Computed values

CoPd2Ni5 (#71), (001) surface plane, film thickness 15.0 Å
functional: DFT-r2SCAN
magnetization M: 0.79 μB/atom